Computed values

KLiPO3F·H2O (P2_1/c); r2SCAN meta-GGA; O 2p electron count per atom (filled states) 5.1; occupied O 2p band center relative to the valence band maximum -2.41 eV; F 2p electron count per atom (filled states) 5.6; occupied F 2p band center relative to the valence band maximum -5.00 eV
GeNaO4Rh (Imma); r2SCAN meta-GGA; O 2p electron count per atom (filled states) 5.0; occupied O 2p band center relative to the valence band maximum -3.98 eV
C6H17GeN3S3 (P-1); r²SCAN+rVV10; Ge 4p electron count per atom (filled states) 2.1; occupied Ge 4p band center relative to the valence band maximum -5.10 eV; C 2p electron count per atom (filled states) 2.8; occupied C 2p band center relative to the valence band maximum -5.92 eV; S 3p electron count per atom (filled states) 4.7; occupied S 3p band center relative to the valence band maximum -1.33 eV
NaLiOsCl6 (P-31c); r2SCAN meta-GGA; Os 5d electron count per atom (filled states) 6.0; occupied Os 5d band center relative to the valence band maximum -3.54 eV; Cl 3p electron count per atom (filled states) 5.5; occupied Cl 3p band center relative to the valence band maximum -3.32 eV